DFT results

Formula & Symmetry & Case & Method & Remark & Result \\
\hline
added oxygen atom in amorphous Ru₇₂B₂₈ & - & one simulation box, in the deepest energy well, surrounded by Ru at 2.02, 2.06, 2.08 and 2.24 Å & r²SCAN & a most stable site has a host atom moved to another place, and a lower one may have been missed; a learned potential made the glass & atoms-in-molecules (AIM) net charge on the O atom -0.94 e; approximate partial volume of O 7.4 Å3; maximum host-atom displacement d_max (found for boron) 2.78 angstrom \\
Ag_4 supported on the 0.5 ML (2×1) phase of O chemisorbed in the threefold hollows of Mo(110) & - & lowest-energy geometry found, no chemical reaction with the support & r2SCAN+rVV10 & this method missed its lab check; a larger cell may hold a lower, longer shape & binding energy per atom relative to isolated adatoms (positive = bound) 0.08 eV; energy cost of splitting off one atom as an isolated adatom -0.27 eV; energy per atom relative to the bulk metal 0.70 eV; cohesive energy per atom of the adsorbed cluster, including its bonding to the surface, vs. free atoms (positive = bound) 2.47 eV \\
reaction Pt(MeCp)(CH3)3(g) + (CH3)3CNH2(g) → Pt(s) + CH3C(CH2)NH2(g) + 5 C2H4(g) & - & - & ωB97M(2) with measured sublimation enthalpies & the same calculation in ωB97M-V missed its lab check & ΔH_rxn(298 K) 2.53 eV \\
Ge(100)-(2×1) with coadsorbed OH and H (one pair per dimer, all OH along one edge of the dimer row) & - & those unreacted O-H bonds that were held in place (2 per cell) around the step O-H* + Hf(NMe2)4 → O-Hf(NMe2)3* + HNMe2, lateral cell size 1.3 nm² & finite-field PBEsol & not checked against measurements; another conformer than in r2SCAN+rVV10; each bond is taken as a local mode & total IR int. of their str. modes (before step, out-of-plane E-field) 30 km/mol \\
splitting of surface-bound CHOH into surface-bound HCO and one hydrogen adatom on the silicon/titanium-terminated (131) face of C54 TiSi₂ (a-axis shortest, c-axis longest) & - & - & optB88-vdW//rev-vdW-DF2 & the same calculation in rev-vdW-DF2 missed its lab check & intrinsic activation energy of the surface step, from the adsorbed reactant 0.56 eV \\
rupture of the Ge–N bond of GeF₃-NH₂ (a molecular model of the oxidised surface of germanium nitride) by the OH⁻ anion in water & - & 3 additional explicit water molecules, 1 M etchant, associative mechanism & ωB97M-V/C-PCM//B3LYP-D4 & this method missed its lab check & free energy of the pre-reaction complex with respect to the isolated reactants at 25 °C 23.7 kJ/mol; relative Gibbs energy of TS1 (Ge-O bond forming and H transfer, 25 °C, separated reactants taken as zero) 33.5 kJ/mol; relative free energy ΔG of the adduct IM1 at 25 °C (separated reactants taken as zero) -106.3 kJ/mol; free energy of intermediate 2 (an adduct) with respect to the isolated reactants at 25 °C -83.1 kJ/mol; TS3 Gibbs energy vs. free reactants (2 H transfers, 25 °C) -73.5 kJ/mol; ΔG(INT3, adduct) vs. separated reactants at 25 °C -145.4 kJ/mol \\
gas-phase reaction Pt(C5H4CH3)(CH3)3 + CH₃CH₂OH → Pt(CH₃CH₂O)(CH₃)₃ + C5H5CH3 & - & MeCpH: 1-methylcyclopentadiene & ωB97X-D3(BJ) & - & entropy of reaction at 298 K and 1 bar 26.9 J/(mol K); zero-point energy difference (products minus reactants) -2.3 kJ/mol \\
ordered In₀.₇₅Al₀.₂₅As & #215 & vanadium dopant on an Al site, alloy with ordered site occupancies & HSE & - & r_min(V–As), charge state q = 0 2.50 angstrom; distance of the V atom from the lattice site, charge 0 0.01 angstrom \\
clean m-ZrO₂(1̄11) & - & O atom (bonded to C and Al, and to Zr of the surface) of intact adsorbed AlMe2(OiPr), surface concentration Γ = 0.75 nm⁻² & r2SCAN on r2SCAN+rVV10 geometries & - & initial-state Bader charge of O (no core hole) -1.36 e; O Bader charge (core-hole state, incl. hole charge) -0.80 e; extra electrons in the adsorbate's Bader volumes with the core hole relative to the ground state (overestimate of charge transfer) 0.18 \\
an extra Co atom in amorphous As2Se3 & - & charge -1, Fermi level at mid-gap, mean over cells' lowest sites & r²SCAN & not checked against measurements; a learned potential made the glass; the guest binds to a flaw of the glass in some cells & insertion energy relative to bulk Co -0.19 eV; solution energy with a gas-phase Co atom as reference -4.81 eV \\
cubic Y2O3 & Ia-3 & Si on Y's site next to Zr on Y's site, charge -2, on the Y site with 6 O at 2.25 to 2.33 Å and the Y site with 6 O at 2.28 Å & r²SCAN & - & Bader effective charge of an individual O atom at a distance of 4.5 Å from the defect center -1.46 e; Bader effective charge of an individual O atom at a distance of 4.8 Å from the defect center -1.46 e; Bader effective charge of an individual O atom at a distance of 5.1 Å from the defect center -1.46 e \\
InGaZnO₄ (amorphous, quench rate = 3 K/ps) & - & O atom (bonded to 1 In, 1 Ga and 1 Zn; 2.24 Å from the defect) at an O vacancy (charge +2; the missing O was bonded to 1 In, 1 Ga and 1 Zn; nearest metals In at 2.1 Å, Ga at 2.4 Å, Zn at 2.7 Å, Ga at 3.6 Å and Ga at 3.7 Å) & r²SCAN & not checked against measurements; a learned potential made the glass; includes a lasting rearrangement of the glass; without the cell's charged background, about 0.2 eV higher per unit of positive charge; with the core hole its sign may differ & initial-state oxygen 1s core-electron binding energy minus its mean value in the film without defects 0.15 eV; initial-state contribution to the O 1s binding energy shift, referenced to the same atom with no defect present 0.64 eV \\
Mo₃Al & #223 & Mn diffusion by exchange with a vacancy, substitutional on the Mo site, paired with a Mo vacancy, chemical potentials limited by the elemental phases or spontaneous vacancy formation, competing compounds neglected & PBEsol on r2SCAN geometries & the same calculation in r2SCAN missed its lab check; an upper bound; diffusion in real samples may be far faster & diffusion activation energy at the equilibrium vacancy concentration under Mo-rich conditions 6.33 eV; diffusion activation energy at the equilibrium vacancy concentration under Al-rich conditions 6.01 eV \\
Nb at the coincidence interface of Mo(110) with N-terminated WC-type TaN(0001) & - & one solute atom per 1.05 nm², matched at 15:14 surface cells, rotated by 0.4°, TaN strained by 1.4% and -0.7% & r²SCAN & this method missed its lab check; an idealized interface, with no sites tried inside the TaN; the fracture surfaces are metastable & Rice-Wang change in cleavage work per impurity atom (negative when embrittling), impurity left on the TaN side of the cleaved interface -1.72 eV; segregation-induced change in W_sep per unit area (solute staying on the TaN fracture surface) -0.26 J m⁻² \\
monoclinic HfO₂ & #14 & pair made of a W dopant on a Hf site and a Si dopant on a Hf site, spin magnetic moments of 0 and 1 μB in charge states +2 and +1, respectively & r²SCAN & such values missed their lab check & PL band width W(0 K) for electron capture by the +2 state 0.52 eV \\
GaAs & F-43m & Bi on As's site at the Ga core of the Frank partial of vacancy type, Burgers vector 1/3⟨111⟩, line along ⟨110⟩, fault plane (111), lowest core structure found, one defect per 16.0 Å of line & HSE06 on r2SCAN geometries & the same calculation in r2SCAN missed its lab check in Si & defect–dislocation binding energy at EF = EV + 0.1 eV, positive for attraction 0.73 eV; defect–dislocation binding energy at EF = EV + 1.22 eV, positive for attraction 0.73 eV \\